Calculated properties

Task: estimate the PET-MAD, by classical dynamics result for KLa2AgS4 [R3m] (element: Ag, temperature: 600, vacancies: 0).
Answer: log10 D*(Ag) at 600 K (value or upper limit, perfect crystal, universal-potential MD) -4.95 cm²/s, log10 of the Ag-ion conductivity (or its upper bound) at 600 K in the defect-free crystal from MD with a universal machine-learning potential -0.55 S/cm and Ag diffusion activation energy E_a (defect-free crystal, universal MLIP MD) 0.15 eV

Q: What does PET-MAD, by classical dynamics give for K2AgYBr6 [P21/c] (element: Ag, temperature: 600, vacancies: 0) (remark: an upper limit)?
A: The log10 D*(Ag) at 600 K (value or upper limit, perfect crystal, universal-potential MD) is -7.68 cm²/s and the log10 of the Ag-ion conductivity (or its upper bound) at 600 K in the defect-free crystal from MD with a universal machine-learning potential is -3.73 S/cm.

Task: estimate the PET-MAD, by classical dynamics result for Ag2Br10Ca3K2 [C2/m] (element: Ag, temperature: 600, vacancies: 0).
Answer: log10 D*(Ag) at 600 K (value or upper limit, perfect crystal, universal-potential MD) -4.89 cm²/s, log10 of the Ag-ion conductivity (or its upper bound) at 600 K in the defect-free crystal from MD with a universal machine-learning potential -0.55 S/cm and Ag diffusion activation energy E_a (defect-free crystal, universal MLIP MD) 0.15 eV